## the aqueous cleavage of the Si-O bond of Si-OH at a bridgehead of the cage Si(OSiH2O)3SiH (a cluster model of SiO2) by OH⁻, 3 further explicit waters, etchant at 1 mol/L, associative path
LC-ωPBE-D3(BJ)/SMD//B3LYP-D4 results
remark: this method missed its lab check
Gibbs energy of activation at 25 °C taken as the largest increase from the reactants or any preceding minimum: 69.7 kJ mol⁻¹
log10 k (Eyring, per bond, k in s⁻¹, 25 °C, 1 M etchant): 0.6

## Ge–Si bond cleavage in Ge(SiH3)3-SiH3 (a cluster model of SiGe) by aqueous F⁻ in the presence of NH4⁺, extra explicit H2O: 3, etchant: 1 mol/L, preassociated, pathway: direct, no adduct
ωB97M-V/SMD//B3LYP-D4 results
remark: this method missed its lab check; a lower path may exist; ωB97M-V's barriers for Ge and SiGe are far above those from measured etch rates
Gibbs energy of activation at 25 °C taken as the largest increase from the reactants or any preceding minimum: 191.3 kJ mol⁻¹
log10 of the Eyring rate constant per bond (s⁻¹) at 25 °C and 1 M preassociated etchant: -20.7

## aqueous cleavage of the Si-C bond of Si(OH)2-CH2 in the ring Si(OH)2CH2(SiH2CH2) (a cluster model of SiC or SiCO) by F⁻, plus 3 explicit H2O, etchant conc. 1 M, proceeding associatively
ωB97M-V/SMD//B3LYP-D4 results
remark: this method missed its lab check
Gibbs energy of activation at 25 °C taken as the largest increase from the reactants or any preceding minimum: 67.9 kJ mol⁻¹
log10 k (Eyring, per bond, k in s⁻¹, 25 °C, 1 M etchant): 0.9
log_10 of the per-bond second-order Eyring rate constant (M⁻¹ s⁻¹) at 25 °C in the dilute limit: 0.9

## the aqueous oxidation of the Si-Si bond of Si(OH)3-SiH(SiH3)2 (a cluster model of silicon) by peracetic acid, 3 further explicit waters, etchant at 1 mol/L, multistep oxidation
PBE0-D3(BJ)/SMD//B3LYP-D4 results
remark: this method missed its lab check
Gibbs energy of activation at 25 °C taken as the largest increase from the reactants or any preceding minimum: 67.5 kJ mol⁻¹
log10 k (Eyring, per bond, k in s⁻¹, 25 °C, 1 M etchant): 1.0